DFT results

Crystal	System	Method	Remark	Quadrupole coupling C_Q of ¹⁷O [MHz]
InGaZnO₄ (amorphous)	O atom (bonded to 1 In, 1 Ga and 2 Zn; to 1 In, 2 Ga and 1 Zn without the defect; 2.25 Å from the defect) at an O vacancy (charge 0; the missing O was bonded to 1 In, 1 Ga and 2 Zn; nearest metals Ga at 1.7 Å, Zn at 1.8 Å, Zn at 2.3 Å, In at 2.4 Å and Zn at 3.2 Å)	LAK on r2SCAN geometries	such values missed their lab check; a learned potential made the glass	3.20